{"compound": "the transition state of the gas-phase silylation Ni(acac)2 + SiH2Cl2 → Ni(SiHCl2)(acac) + Hacac", "system": "singlet path; Hacac: acetylacetone (enol), acac: acetylacetonate", "method": "ωB97X-D3(BJ)", "H-O distance (forming bond) [Å]": 1.47, "H-O Mayer bond order (forming bond)": 0.21}
{"compound": "reactant complex of the gas-phase reaction Mo(MeCp)(CO)(NO) + SiF(OH)(OSiH3)2 → MoH(OSiF(OSiH3)2)(MeCp)(CO)(NO)", "system": "singlet; second reactant: a molecular model of a silanol beside a fluoride; surface modeled: silica", "method": "ωB97X-D3(BJ)", "H-O distance (bond that the reaction breaks) [Å]": 0.96, "H-O Mayer bond order (bond that the reaction breaks)": 0.93, "Mo-H distance (bond that the reaction forms) [Å]": 4.93, "Mo-H Mayer bond order (bond that the reaction forms)": 0.00, "Mo-O distance (bond that the reaction forms) [Å]": 4.38, "Mo-O Mayer bond order (bond that the reaction forms)": 0.00}